HSE06 run on ScTlSe2 in P6_3/mmc, #194 finished: calculated band gap E_g = 1.2 eV
PBEsol run on zinc tantalate in Imm2, #44 finished: static ε_r = 74 [expt.: ZnTa2O6 (Pbcn): static permittivity 37.6 (ceramic, microwave frequency)]
MACE-MPA-0 (machine-learned potential) run on PtCo2Cu3 in P-6m2, #187 finished: formation energy = 0.1 eV atom⁻¹
PBEsol run on K4Be4AsP3 in Imm2, #44 finished: average volume per atom = 21 Å3/atom